Simulation summary

According to PET-MAD-S 1.6 (machine-learned potential), Nb on the Sc site (Nb_Sc) in cubic Laves phase Ir2Sc (substituted fraction x = 1/8) has a substitution energy of 1.6 eV.

According to r²SCAN+D3(BJ), hexagonal ClSbSe [P63mc, hexagonal] has an a of 3.982 Å and a c lattice constant of 12.27 Å.

According to PBEsol, a (010)-oriented surface of monoclinic Sc6Se5Zn [C2/m, monoclinic] (5.7 Å thick film) has a WF of 3.3 eV.

At the r²SCAN+SOC level, a (110)-oriented surface of cubic FeMnTa2 [Fm-3m, cubic] (4.3 Å thick film) shows a WF of 4.6 eV.

At the mBEEF level, Ca4TeSF4 [Cmmm] shows a V/N of 19 Å³/atom.

According to MACE-MPA-0 (machine-learned potential), tetragonal Ag3GaSr [I4mm, tetragonal] (remark: doubtful: it relaxed to a cell whose proportions differ from the given one's by over 8%) has a Voigt–Reuss–Hill shear modulus of 10.61 GPa, a polycrystalline Young's modulus (Hill) of 29.53 GPa, a single-crystal elastic constant C11 of 63.56 GPa, a single-crystal elastic constant C12 of 25.96 GPa, a single-crystal elastic constant C13 of 44.60 GPa and a single-crystal elastic constant C33 of 53.87 GPa.

According to rev-vdW-DF2, monoclinic Au3In2Sn [P21/m, monoclinic] (remark: doubtful: it includes the strain energy of another functional's geometry) has an E_form of -0.1 eV atom⁻¹.

According to LDA, a (11-20)-oriented surface of trigonal GeHgS [P3m1, trigonal] (8.9 Å thick film) has a CBM depth below vacuum of 4.7 eV.